Calculated properties

1. Rh2CuO6 in Pmn2_1, no. 31: r2SCAN shifted to the HSE06 gap refractive index at long wavelengths 5.60, electronic permittivity 31.4, refractive index at 589 nm 2.81, birefringence at long wavelengths 0.154, birefringence at 589 nm 1.075, onset of direct absorption at 1 per μm 0.83 eV
2. TbH2Br in R-3m, no. 166: r2SCAN+rVV10 shifted to the HSE06 gap refractive index at long wavelengths 2.26, electronic permittivity 5.09, refractive index at 589 nm 2.41, birefringence at long wavelengths 0.150, birefringence at 589 nm 0.248, onset of direct absorption at 1 per μm 2.69 eV
3. tetragonal WO3 in P4/ncc: r2SCAN shifted to the HSE06 gap refractive index at long wavelengths 2.35, electronic permittivity 5.52, refractive index at 589 nm 2.52, birefringence at long wavelengths 0.214, birefringence at 589 nm 0.343, onset of direct absorption at 1 per μm 2.73 eV; vs observed: WO3 (P21/c): refractive index = 2.5 (single crystal, 298 K, mean of principal indices, modified Chaulnes method), electronic permittivity = 5 (300 K), size of the birefringence = 0.42 (single crystal, 298 K, maximum birefringence, modified Chaulnes method)
4. TlSn2(PO4)3 in R-3c: r2SCAN shifted to the HSE06 gap refractive index at long wavelengths 1.70, electronic permittivity 2.88, refractive index at 589 nm 1.72, birefringence at long wavelengths 0.025, birefringence at 589 nm 0.026, Abbe number 51
5. ZnSrBaSe3 in Pnma, no. 62: r2SCAN+rVV10 shifted to the HSE06 gap refractive index at long wavelengths 2.36, electronic permittivity 5.57, refractive index at 589 nm 2.51, birefringence at long wavelengths 0.037, birefringence at 589 nm 0.044, onset of direct absorption at 1 per μm 2.76 eV
6. Rb3InOS2 in C2/m: r2SCAN+rVV10 shifted to the HSE06 gap refractive index at long wavelengths 1.86, electronic permittivity 3.45, refractive index at 589 nm 1.92, birefringence at long wavelengths 0.107, birefringence at 589 nm 0.132, Abbe number 17
7. Cs2SmYS4 in P2/m: r2SCAN+rVV10 shifted to the HSE06 gap refractive index at long wavelengths 2.18, electronic permittivity 4.73, refractive index at 589 nm 2.28, birefringence at long wavelengths 0.060, birefringence at 589 nm 0.076, Abbe number 15
8. GaCa2NaCl6 in R3, no. 146: r2SCAN+rVV10 shifted to the HSE06 gap refractive index at long wavelengths 1.75, electronic permittivity 3.05, refractive index at 589 nm 1.78, birefringence at long wavelengths 0.020, birefringence at 589 nm 0.021, Abbe number 29
9. PbTcP2O8 in C2/m, no. 12: r2SCAN shifted to the HSE06 gap refractive index at long wavelengths 1.91, electronic permittivity 3.66, refractive index at 589 nm 1.96, birefringence at long wavelengths 0.057, birefringence at 589 nm 0.062, Abbe number 24
10. Cr3Sr5F19 in P1, no. 1: r2SCAN+U shifted to the HSE06 gap refractive index at long wavelengths 1.51, electronic permittivity 2.29, refractive index at 589 nm 1.52, birefringence at long wavelengths 0.013, birefringence at 589 nm 0.013, Abbe number 80
11. PaGa2NaBr8 in P2/m, no. 10: r2SCAN+rVV10 shifted to the HSE06 gap refractive index at long wavelengths 2.13, electronic permittivity 4.55, refractive index at 589 nm 2.38, birefringence at long wavelengths 0.118, birefringence at 589 nm 0.594, onset of direct absorption at 1 per μm 1.76 eV
12. NbMnBa2O6 in I4/mmm, no. 139: r2SCAN+U shifted to the HSE06 gap refractive index at long wavelengths 2.18, electronic permittivity 4.74, refractive index at 589 nm 2.25, birefringence at long wavelengths 0.119, birefringence at 589 nm 0.156, onset of direct absorption at 1 per μm 2.91 eV
13. MoMnSr2O6 in P1, no. 1: r2SCAN+U shifted to the HSE06 gap refractive index at long wavelengths 2.50, electronic permittivity 6.25, refractive index at 589 nm 2.08, birefringence at long wavelengths 0.137, birefringence at 589 nm 0.630, onset of direct absorption at 1 per μm 1.50 eV
14. C5H13NO7 in P2_1, no. 4: r2SCAN+rVV10 shifted to the HSE06 gap refractive index at long wavelengths 1.55, electronic permittivity 2.41, refractive index at 589 nm 1.56, birefringence at long wavelengths 0.018, birefringence at 589 nm 0.018, Abbe number 68
15. mercury peroxide in C2/m, no. 12: r2SCAN+rVV10 shifted to the HSE06 gap refractive index at long wavelengths 2.19, electronic permittivity 4.79, refractive index at 589 nm 2.31, birefringence at long wavelengths 0.463, birefringence at 589 nm 0.577, onset of direct absorption at 1 per μm 2.79 eV
16. SnCdK2 in Cmcm, no. 63: r2SCAN shifted to the HSE06 gap refractive index at long wavelengths 3.43, electronic permittivity 11.8, refractive index at 589 nm 4.16, birefringence at long wavelengths 0.842, birefringence at 589 nm 2.642, onset of direct absorption at 1 per μm 0.63 eV
17. Be2SrAs2 in P-3m1, no. 164: r2SCAN shifted to the HSE06 gap refractive index at long wavelengths 2.99, electronic permittivity 8.96, refractive index at 589 nm 3.55, birefringence at long wavelengths 0.157, birefringence at 589 nm 0.538, onset of direct absorption at 1 per μm 2.12 eV
18. Ag5YS4 in Immm, no. 71: r2SCAN shifted to the HSE06 gap refractive index at long wavelengths 2.73, electronic permittivity 7.47, refractive index at 589 nm 3.03, birefringence at long wavelengths 0.022, birefringence at 589 nm 0.247, onset of direct absorption at 1 per μm 1.35 eV
19. VMnMg14O16 in P4/mmm, no. 123: r2SCAN+U shifted to the HSE06 gap refractive index at long wavelengths 1.76, electronic permittivity 3.08, refractive index at 589 nm 1.78, birefringence at long wavelengths 0.014, birefringence at 589 nm 0.017, Abbe number 52
20. K3YAs2O8 in P-3m1, no. 164: r2SCAN shifted to the HSE06 gap refractive index at long wavelengths 1.66, electronic permittivity 2.76, refractive index at 589 nm 1.68, birefringence at long wavelengths 0.029, birefringence at 589 nm 0.030, Abbe number 55
21. ZrVP2O8 in C2/m, no. 12: r2SCAN+U shifted to the HSE06 gap refractive index at long wavelengths 1.83, electronic permittivity 3.33, refractive index at 589 nm 1.89, birefringence at long wavelengths 0.144, birefringence at 589 nm 0.227, onset of direct absorption at 1 per μm 2.72 eV
22. PuNaCl6 in Fm-3m, no. 225: r2SCAN+rVV10 shifted to the HSE06 gap refractive index at long wavelengths 1.77, electronic permittivity 3.13, refractive index at 589 nm 2.03, onset of direct absorption at 1 per μm 2.07 eV, computed onset above band gap 0.05 eV, onset of direct absorption at 10 per μm 2.27 eV
23. Cr3CoNa3O8 in R-3m, no. 166: r2SCAN+U shifted to the HSE06 gap refractive index at long wavelengths 2.17, electronic permittivity 4.69, refractive index at 589 nm 2.44, birefringence at long wavelengths 0.358, birefringence at 589 nm 0.557, onset of direct absorption at 1 per μm 2.17 eV
24. Zr2TiPd4Sb4 in I-42m: r2SCAN shifted to the HSE06 gap refractive index at long wavelengths 4.17, electronic permittivity 17.4, refractive index at 589 nm 4.96, birefringence at long wavelengths 0.060, birefringence at 589 nm 0.198, onset of direct absorption at 1 per μm 1.42 eV